Computed values

PBEsol run on Sc4PdGa3 intermetallic (P4/mmm, tetragonal), (1 1 0) surface, 7.0 Å film finished: surface formation energy = 1.41 J/m2
PBEsol run on yttrium iridium germanide (YIr4Ge6) (I-42m, tetragonal), V_Ge^0 (site 1 of 2), 33-atom cell finished: density of states N(E) averaged over approximately EF ± 0.4 eV = 0.212 states/eV per atom
r2SCAN+SOC run on lanthanum iridium zinc germanide (La2Ir3ZnGe4) (C222, orthorhombic), V_Ge^0 (site 1 of 3), 30-atom cell, from the pure elements (remark: doubtful: it includes the strain energy of another functional's geometry) finished: E_form = 2.11 eV
OFR2 run on Ta2W3 (P4/mmm), V substituting for W (site 3 of 4), 1 in 24 finished: density of states N(E) averaged over approximately EF ± 0.4 eV = 0.650 states/eV per atom